Fe4MnScSi4 [Pmc21]; DFT-r2SCAN; volumetric mass density 5.71 g/cc; energy above the convex hull of competing phases 41 meV per atom; cohesive energy of the solid 4.86 eV/atom